Within HSE06+rVV10 on r2SCAN+rVV10 geometries, one Sn atom on defect-free freestanding single-layer 1H-WS2 (remark: not checked against measurements; assumes that the spin changes freely) is found to have a penetration barrier through the sheet from the landing site of 6.88 eV.

one Ti atom on free-standing graphene with a 21.8° tilt boundary of pentagons and heptagons was studied in RPBE on r2SCAN+rVV10 geometries (remark: not checked against measurements; assumes that the spin changes freely), where its penetration barrier through the sheet from the landing site equals 4.03 eV.

lone K atom on a substrate-free h-BN monolayer having a single vacancy at an B site was studied in RPBE on r2SCAN+rVV10 geometries (remark: not checked against measurements), where its penetration barrier through the sheet from the landing site equals 5.44 eV.

Within rev-vdW-DF2 on r2SCAN+rVV10 geometries, Rh single atom on free-standing 1H-phase MoS2 monolayer with one Nb dopant occupying one Mo site (remark: not checked against measurements; assumes that the spin changes freely) is found to have a penetration barrier through the sheet from the landing site of 3.78 eV.